At the DFT (PBEsol) level, interstitial C at the asymmetric 53° (12 -10 -2 3)/(-4 -6 10 13) grain boundary in hcp Ru (site ranked 90 of 123 from the most stable by a learned potential, 0.77 solute atoms per nm²) (remark: not checked against measurements) shows an energy change on moving the solute from its most stable site in bulk Ru to this site (negative if bound) of -0.15 eV.